Simulation summary

## trigonal ordered Mg4.5Cd0.5In (P-3m1)
r2SCAN results
D(E) averaged from about 0.4 eV below to about 0.4 eV above EF: 0.388 states/eV per atom

## monoclinic La2NdYPd4 (Cm)
HSE06 results
D(E) averaged from about 0.4 eV below to about 0.4 eV above EF: 0.559 states/eV per atom
spin polarisation near the Fermi level: 3.09 %
largest local spin magnetic moment μ_spin: 2.902 μB

## tetragonal NiCo4 (I4/m)
BEEF-vdW results
D(E) averaged from about 0.4 eV below to about 0.4 eV above EF: 1.130 states/eV per atom
spin polarisation near the Fermi level: -71.66 %
largest local spin magnetic moment μ_spin: 1.679 μB

## monoclinic YScGe2 (Pm)
LDA (VWN) results
D(E) averaged from about 0.4 eV below to about 0.4 eV above EF: 0.552 states/eV per atom

## Ti3C2Ge (P63/mmc)
r2SCAN+SOC results
D(E) averaged from about 0.4 eV below to about 0.4 eV above EF: 0.310 states/eV per atom

## NaLi2O9 (Imm2)
BLYP results
D(E) averaged from about 0.4 eV below to about 0.4 eV above EF: 0.310 states/eV per atom

## ScFe (Pm-3m)
vdW-DF2 results
D(E) averaged from about 0.4 eV below to about 0.4 eV above EF: 1.411 states/eV per atom
spin polarisation near the Fermi level: -63.10 %
largest local spin magnetic moment μ_spin: 0.970 μB

## Hf2Ta3VC6 (P-3m1)
r2SCAN results
D(E) averaged from about 0.4 eV below to about 0.4 eV above EF: 0.308 states/eV per atom

## BaSr3Au4Sn2 (C2)
PBEsol results
D(E) averaged from about 0.4 eV below to about 0.4 eV above EF: 0.373 states/eV per atom
polycrystalline shear modulus in the Voigt-Reuss-Hill approximation: 22.24 GPa
Young's modulus (Voigt–Reuss–Hill average): 58.52 GPa
frequency of the highest optical mode at Γ in the computed cell: 134.9 1/cm
ΔH_mix relative to Ba2Au2Sn (Immm) and Sr2Au2Sn (Immm): 5.347 meV per atom
Poisson's ratio from the Hill-averaged bulk and shear moduli: 0.316

## tetragonal Co2Ni3Ag (P4/mmm)
PBEsol results
D(E) averaged from about 0.4 eV below to about 0.4 eV above EF: 1.065 states/eV per atom
spin polarisation near the Fermi level: -66.61 %
frequency of the highest optical mode at Γ in the computed cell: 282.7 1/cm
largest local spin magnetic moment μ_spin: 1.742 μB

## TaPd3 (R-3m)
AM05 results
D(E) averaged from about 0.4 eV below to about 0.4 eV above EF: 1.323 states/eV per atom

## cubic Ti6In2ON (Fm-3m)
HSE06 results
D(E) averaged from about 0.4 eV below to about 0.4 eV above EF: 0.493 states/eV per atom
spin polarisation near the Fermi level: 27.07 %
largest local spin magnetic moment μ_spin: 0.799 μB